{"compound": "amorphous InGaZnO4", "system": "Ga atom (with a share of the trapped electrons; neighbours O at 1.85, 1.88 and 1.90 Å; nearest metal In at 2.62 Å; 1.63 Å from the defect) at an O vacancy (charge 0; the missing O was bonded to 1 In, 1 Ga and 1 Zn; nearest metals In at 1.6 Å, Ga at 1.6 Å, Zn at 2.7 Å, Zn at 3.1 Å and Ga at 3.4 Å)", "method": "r²SCAN", "remark": "such values missed their lab check; a learned potential made the glass; the sign means little, as η is near 1", "NQCC C_Q for Ga-71 [MHz]": 13.2, "asymmetry ηQ of the quadrupole coupling tensor": 0.98}